formula; symmetry; functional; result; experiment
aurivilliusite (Hg₂OI); -; r2SCAN+rVV10; net magnetic moment 0.00 μB per atom; -
Li₂BeTeBr₂; R3m, rhombohedral; AFQMC on cohesion (with the RPA's size correction); "cohesive energy by AFQMC 3.32 eV per atom; share of the cohesive energy that comes from correlation 28 %"; -
LaHgAsO; P4/nmm, tetragonal; DFT (PBE); "density 8.44 g/cm³; energy above competing phases 48 meV/atom; cohesive energy 4.26 eV/atom"; -
brizziite (NaSbO₃); -; an optimally tuned hybrid with spin-orbit coupling; theoretical band gap 5.49 eV; band gap 3.6 eV (ilmenite)
ScZr₂CS₂; R3̄m, rhombohedral; DFT (r2SCAN); formation energy -1.70 eV per atom; -
CaFeOS; P6₃mc, hexagonal; DFT (PBE); "density 3.55 g/cm³; energy above competing phases 104 meV/atom; cohesive energy 4.88 eV/atom; states at Fermi level 0.35 per eV per atom"; -
Li2B4O7; I41cd; an optimally tuned hybrid; theoretical band gap 9.91 eV; optical gap 7.3 eV (absorption edge)
FeRhPtGa; I4̄m2, tetragonal; DFT (r2SCAN); "largest atomic moment 3.37 μB; magnetisation 0.85 T; size of the spin polarisation at Fermi level 10 %; lead of parallel spins over the best other order 60 meV per magnetic atom"; -
Dy₄MgBi₅; R3̄m, rhombohedral; DFT (r2SCAN); formation energy -0.88 eV per atom; -
BiPdAuO4; C2/c; DFT (PBE); net magnetic moment 0.00 μB per atom; -
Ni₂Be₂As; P3̄m1, trigonal; DFT (PBE); "density 6.13 g/cm³; cohesive energy 3.93 eV/atom; states at Fermi level 0.48 per eV per atom"; -
SrMn₂OF₄; I4₁/a, tetragonal; r2SCAN+U; net magnetic moment 0.00 μB per atom; -
La₂TeI₂; P3̄m1, trigonal; DFT (PBE); volume 42.5 Å³ per atom; -
CsMnO2; I41/amd; r2SCAN+U; formation energy -1.77 eV per atom; -
BaCaVO4; P4/nmm; r2SCAN+U; net magnetic moment 0.00 μB per atom; -
cubic Rb₂GeF₆; -; r2SCAN+rVV10; "density 4.02 g/cm³; energy above competing phases 11 meV/atom; cohesive energy 4.27 eV/atom"; -